Calculated properties

Within r²SCAN, the (Sn<sub>Zn</sub>–F<sub>O</sub>) defect complex in B4 zinc(II) oxide (net charge +1 e) is found to have a Bader charge of Zn (mean over 3 atoms 2.3 Å from the defect's centre) of 1.27 e, a Bader charge of O (mean over 4 atoms 3.1 Å from the defect's centre) of -1.28 e, a Bader charge of Zn (one atom 3.2 Å from the defect's centre) of 1.27 e, a Bader charge of O (mean over 2 atoms 3.4 Å from the defect's centre) of -1.27 e, a Bader charge of O (mean over 2 atoms 3.6 Å from the defect's centre) of -1.26 e and a Bader charge of Zn (mean over 3 atoms 4.0 Å from the defect's centre) of 1.29 e.